DFT results

According to HISS, interstitial oxygen near the interface of SiO2 on Si3N4 (amorphous SiO2 layer, 0.5 Å away from interface 2, bonded to 2 silicon atom(s) when the charge is +2 and 2 when it is -2) (remark: one site in one model; shallow levels aren't counted; includes a wider rearrangement of the stack; the defect moves or rebonds away from this site; its depth differs with its charge) has a stable charge with the Fermi level at the VBM of amorphous Si3N4 of 2 e and a stable charge with the Fermi level at the CBM of amorphous Si3N4 of -2 e.